DFT results

Crystal	Symmetry	System	Theory	Remark	Result
monoclinic PtSSe	C2/m	free-standing 2D crystal, 2L	HSE06+D3	-	theoretical band gap 1.4 eV
rhombohedral BaPdAg<sub>2</sub>Ga<sub>4</sub>	R-3m	(10-10) facet, 5.1 Å thick layer	r2SCAN+D3(BJ)-ATM	doubtful	density of states within about 0.2 eV of the Fermi level 0.433 states/eV per atom
NbNi<sub>2</sub>Sn	-	slab model of the (110) surface, thickness ≈ 11 Å	HSE06	-	theoretical band gap 0.0 eV
hexagonal Nb<sub>2</sub>WAlC<sub>2</sub>	P6<sub>3</sub>mc	neutral C vacancy (next to 6 Nb), 48-atom supercell, elemental reference states	r2SCAN	doubtful	defect formation energy 1.5 eV